DFT results

We ran HSE06 hybrid DFT on Mg3Cu4Al (I4/mmm) and found that its V/N is 15.0 A^3/atom.
When KU2Te6 (Immm) is calculated with DFT (PBEsol), the V/N is 32.3 A^3/atom.